DFT results

antifluorite Na₂Se, (1 1 0) facet, 9.7 Å film by DFT-LDA → valence band maximum below the vacuum level 4.81 eV
Hg4ZnSe5 (R3m), (11-20) surface, 8.7 Å film by DFT (PBE) → valence band maximum below the vacuum level 5.43 eV
3C-SiC (F-43m), (110) surface, 9.3 Å film, hydrogen-capped by PBE+D3(BJ) → valence band maximum below the vacuum level 5.11 eV
BiSbTe3 (R3m), sheet, 3 layers by PBEsol+D3(BJ) → valence band maximum below the vacuum level 4.65 eV
rock-salt CsCl (Fm-3m), (001) surface, 14.2 Å film by HSE06 hybrid DFT → valence band maximum below the vacuum level 6.72 eV [experimental value: CsCl (Pm-3m): ionisation energy 7.71 eV (photoelectric threshold)]
HfNCl, sheet by HSE06 hybrid DFT → valence band maximum below the vacuum level 7.44 eV
monoclinic GeSSe (#10), isolated sheet, 3 layers by r2SCAN meta-GGA → valence band maximum below the vacuum level 5.93 eV
orthorhombic Sn₂MgO₃ (#67), isolated sheet, 1 layer by rev-vdW-DF2 → valence band maximum below the vacuum level 4.97 eV
wurtzite CdSe (P63mc), (10-10) surface, 18.7 Å film by PBE+D4 → valence band maximum below the vacuum level 5.66 eV [experimental value: CdSe (wurtzite, P63mc): ionisation energy 6.5 eV]
monoclinic Ge₂STe (#8), (0 1 0) facet, 11.9 Å film by DFT (PBEsol) → valence band maximum below the vacuum level 4.80 eV
cubic SrF₂, (1 1 1) facet, 10.0 Å film by PBE+D4 → valence band maximum below the vacuum level 7.72 eV [experimental value: SrF2 (Fm-3m): ionisation energy 10.96 eV (printed as work function, counted from valence band top)]
trigonal Sn₂GeSeTe₂ (#156), (112̄0) facet, 8.7 Å film by HSE06@PBE → valence band maximum below the vacuum level 4.93 eV
rhombohedral In₂Ga₂AlSb₅ (#160), (112̄0) facet, 9.0 Å film by HSE06 hybrid DFT → valence band maximum below the vacuum level 4.97 eV
rhombohedral Tl₂O (#166), isolated sheet, 2 layers by DFT-LDA → valence band maximum below the vacuum level 5.04 eV
AlBN2 (P3m1), (11-20) surface, 8.6 Å film by PBE0@PBE → valence band maximum below the vacuum level 6.39 eV
trigonal B₂AsSb (#156), (112̄0) facet, 5.3 Å film by HSEsol (remark: doubtful: the step to a band edge, which was taken from another method's bands, may not hold here) → valence band maximum below the vacuum level 5.69 eV